When an O atom (bonded to 2 In and 1 Ga; 2.75 Å from the defect) at an O vacancy holding one H (charge -1; as H on metal; the missing O was bonded to 3 In and 1 Ga; nearest metals In at 1.9 Å, Ga at 2.1 Å, In at 2.1 Å, In at 2.6 Å and In at 3.3 Å) in a-In-Ga-O (cation ratio In:Ga = 2:1) is calculated with HSE06 on r2SCAN geometries (remark: such values missed their lab check; a learned potential made the glass; the structure isn't a minimum in HSE06; it may ionize in a larger cell; metals trap two of the electrons, and in HSE06 such forms are almost never as stable as charge +1), the oxygen-17 quadrupolar coupling C_Q is 4.42 MHz.

We ran HSE06 on r2SCAN geometries on Cl-doped wurtzite CdS (P6₃mc) with 6.25% of the S sites replaced by Cl (1.2×10²¹ cm⁻³) (regular array of uncharged dopant atoms, r2SCAN+rVV10-optimized cell of the undoped host, spin-orbit effects omitted) (remark: not checked against measurements) and found that its number of free electrons per dopant atom is 1 and its calculated intrinsic band gap of the host material is 2.215 eV.

We ran PBEsol (partly with r2SCAN force constants) + T-matrix and Boltzmann transport on selenium replacing oxygen (Se_O) in monoclinic gallia (O site of threefold coordination with two octahedrally coordinated Ga neighbors, +2 charge state, Se displaced off the site, without free-carrier scattering, defect density 1×10^20 cm^-3, orientation-averaged) (remark: the same calculation in r2SCAN missed its lab check on dopants that give free carriers) and found that its phonon thermal conductivity at room temperature with the defect's mass mismatch but unchanged force constants is 15.8 W m-1 K-1.

We ran r2SCAN meta-GGA on an O atom (bonded to 1 In and 2 Ga; 2.99 Å from the defect) at an O vacancy holding one H (charge -1; as H on metal; the missing O was bonded to 2 Ga and 2 Zn; nearest metals Ga at 1.6 Å, Zn at 1.7 Å, Zn at 2.0 Å, Ga at 2.5 Å and Zn at 3.4 Å) in amorphous InGaZnO4 (cooled at 3 K/ps) (remark: not checked against measurements; a learned potential made the glass; it may ionize in a larger cell; metals trap two of the electrons, and in HSE06 such forms are almost never as stable as charge +1; without the cell's charged background, about 0.2 eV higher per unit of positive charge; with the core hole its sign may differ) and found that its O 1s binding energy shift in the initial-state approximation, relative to the O mean in the pristine film is -0.01 eV and its initial-state oxygen 1s core-electron binding energy minus that of the same atom without the defect is 0.24 eV.